* tetragonal Al4Au3La2Ge (P-4m2, No. 115): r2SCAN+SOC formation energy -0.82 eV/atom
* tetragonal NiPd2WGe2 (P-4m2, No. 115): rMS-RPBEl (remark: doubtful: it includes the strain energy of another functional's geometry) formation energy -0.09 eV/atom
* cubic BiCuCa (F-43m, No. 216): SOGGA formation energy -0.46 eV/atom
* SnGe2C3Si2 (P1): SCAN (remark: doubtful: it includes the strain energy of another functional's geometry) formation energy 0.39 eV/atom
* triclinic C11H20N2O3 (P1, No. 1): DFT (LDA) (remark: doubtful: it includes the strain energy of another functional's geometry) formation energy -0.42 eV/atom
* tetragonal In2ZnNb3 (P4/mmm, No. 123): DFT-r2SCAN formation energy -0.08 eV/atom
* Be2CdZn2Se5 (I-4m2): DFT-r2SCAN formation energy -0.82 eV/atom
* orthorhombic AlCuS2 (Pmn21, No. 31): DFT-HSE06 (remark: doubtful: it includes the strain energy of another functional's geometry) formation energy -0.85 eV/atom